## tetragonal PbTiO₃, phosphorus-for-titanium substitution, sublattice concentration 1/8
DFT-PBEsol results
calculated max. energy gap near EF: 1.885 eV
calculated HOMO-LUMO energy gap ΔEHL: 0.000 eV

## GaAlNAs in P222₁, neutral gallium vacancy, 32-atom supercell, referenced to the pure elements
DFT (LDA) results
remark: doubtful: it includes the strain energy of another functional's geometry
ΔEf: 1.20 eV

## RhSnTe in P21/c, (001) surface, 12.0 Å film
DFT-HSE06 results
WF: 4.50 eV

## RhSbSe₄, 2D sheet
DFT-HSE06 results
CBM depth below vacuum: 4.96 eV

## hafnium tantalum silicide (HfTaSi) in P4/mbm
BEEF-vdW results
formation enthalpy: -0.65 eV atom⁻¹

## magnesium palladium nickel oxide (MgPdNiO₄) in Imma, iridium-for-palladium substitution, sublattice concentration 1/4
DFT-r2SCAN results
DOS within ~0.4 eV of EF: 0.204 states/eV per atom
spin polarisation near the Fermi level: 45.96 %
total spin moment per cell: 6.9 Bohr magnetons
largest local spin magnetic moment μ_spin: 1.614 Bohr magnetons

## Zr2AgAl2 in P4/mbm
v2-sregTM results
DOS within ~0.4 eV of EF: 0.506 states/eV per atom

## tungsten rhenium selenide (WReSe₄), 2D sheet
DFT-PBEsol results
WF: 4.26 eV

## indium gallium aluminum arsenide (InGa₃Al₄As₈) in C2
DFT-r2SCAN results
formation enthalpy: -0.52 eV atom⁻¹

## intermetallic Mg₃La₃PdAu₂ in P6̄2m
DFT-HSE06 results
DOS within ~0.2 eV of EF: 0.740 states/eV per atom

## V4Co4Si3Ge in P-43m
SevenNet-l3i5 (machine-learned potential) results
transverse wave speed cT in a polycrystalline solid: 2.529 km/s
elastic Debye temperature θD: 357.5 K

## intermetallic CoPt₄Zn in P4/mmm, (110) facet, d_slab = 5.8 Å
DFT-r2SCAN results
net magnetic moment μ: 0.51 μ_B/atom

## intermetallic CoPtCu₂ in P4mm, (110) facet, d_slab = 7.5 Å
DFT-r2SCAN results
DOS within ~0.2 eV of EF: 0.595 states/eV per atom
spin polarisation near the Fermi level: -36.93 %
largest local spin magnetic moment μ_spin: 2.119 Bohr magnetons

## intermetallic Zr₂MoAu in P4/mmm, (110) facet, d_slab = 9.6 Å
SCAN+rVV10 results
remark: doubtful: it includes the strain energy of another functional's geometry
surface energy: 2.09 J m⁻²

## Hf₂Zr₂FeNiAs₂ in Pm
DFT-r2SCAN results
volume: 17.4 Å^3/atom

## Ti15In6Bi2As in Fmmm
r²SCAN+rVV10 results
remark: doubtful: it includes the strain energy of another functional's geometry
E_mix (ref. Ti₅In₂Bi and Ti₅In₂As, both I4/mmm): 6.312 meV atom⁻¹

## magnesium gallium sulfide (Mg₂Ga₂S₅) in P3̄m1, 2D sheet, 1-layer
r²SCAN+D3(BJ) results
CBM depth below vacuum: 3.74 eV

## Ba3SrNb2O9 in P-3m1, Se substituting for Nb, 1 in 4
DFT-HSE06 results
a: 5.940 Å
unit-cell parameter c: 7.626 Å
average of the 3 shortest interatomic distances from the doping site: 1.736 Å
ΔV/V (per-atom volumes): -0.584 %

## magnesium vanadium oxide (MgVO₃) in Cmcm, arsenic-for-vanadium substitution, sublattice concentration 1/6
DFT-r2SCAN results
a: 5.258 Å
lattice parameter b: 10.08 Å
unit-cell parameter c: 5.292 Å
average distance from the dopant site to its nearest neighbor: 1.671 Å
ΔV/V (per-atom volumes): 1.123 %

## chalcopyrite ZnSnSb₂
GAM results
Voigt–Reuss–Hill shear modulus: 21.47 GPa
modulus of elasticity (Hill average): 52.89 GPa
elastic stiffness coefficient c11: 52.76 GPa
elastic stiffness coefficient c12: 22.68 GPa
elastic stiffness coefficient c13: 22.59 GPa
elastic stiffness coefficient c33: 54.13 GPa

## intermetallic Hf₂NiCu₃Al₂ in P3m1, (112̄0) facet, d_slab = 10.4 Å
DFT-r2SCAN results
WF: 4.57 eV

## francium iridium fluoride (Fr₃IrF₆) in Fm3̄m, (110) facet, d_slab = 13.6 Å
HSE12s results
remark: doubtful: the cells may differ in a second way, such as a distortion that only some of them made, so their differences needn't come from the stated change
calculated smallest valence-to-conduction band gap at the same k-point: 3.401 eV

## intermetallic Y₃Ni₂Zn in P4/mmm, neutral yttrium vacancy (next to 8 Ni and 6 Y), 24 atoms/cell
DFT-r2SCAN results
DOS within ~0.4 eV of EF: 0.680 states/eV per atom

## Se₂S in C2
PBEsol+D3 results
calculated max. energy gap near EF: 1.219 eV
calculated HOMO-LUMO energy gap ΔEHL: 1.219 eV